Calculated properties

Compound	Symmetry	System	Theory	Result
ZrSnO4	#65	-	PET-OMat-S (machine-learned potential)	mean atomic volume 13 A^3/atom
K2Ba2BiSb	P-4m2	-2.25% biaxial strain in the (100) plane, other dimensions held	rev-vdW-DF2	calculated band-gap energy 0.9 eV
NaLiMgSe2	#156	at the lattice parameters of NaLiMgS2	DFT-r2SCAN	average nearest-neighbour interatomic distance 2.530 Å; mean first-shell distance ⟨R⟩ for the Se site 2.630 Å
SrYAu2Ga2	P-3m1	-	LDA+U	density of states within about 0.2 eV of the Fermi energy 0.514 states/eV per atom